Calculated properties

Bi2O3 (R-3c), (0001) surface, 4.6 Å film by DFT-PBEsol -> ionization potential 4.64 eV
Ga<sub>2</sub>TeSe (No. 186), atomically thin sheet, 1 monolayer by SCAN (remark: doubtful) -> ionization potential 5.69 eV
zinc metasilicate(0 0 1) surface (No. 12), 11.0 Å thin film by DFT-PBEsol -> ionization potential 7.65 eV
indium antimonide, (110) slab, ~11 Å thick, outermost Sb replaced by As by DFT-r2SCAN -> ionization potential 4.83 eV